First-principles data

Q: What does PBEsol at r²SCAN's lattice give for the C–O complex (C_Si–O_C) in 4H-carborundum (4H, q = +2, Cs symmetry)?
A: The mean distance from C to 3 C neighbours (for the defect's C) is 1.517 Å and the mean distance from O to 3 Si neighbours (for the defect's O) is 1.844 Å.